First-principles data

Calculations on CuAu-ordered Ga2AsSb in P-4m2 with GGA-PBEsol yield a Hill-averaged shear modulus G_H of 34.91 GPa, a VRH Young's modulus of 87.39 GPa, an elastic stiffness c11 of 110.0 GPa, an elastic stiffness c12 of 23.56 GPa, an elastic stiffness c13 of 41.96 GPa and an elastic stiffness c33 of 92.66 GPa.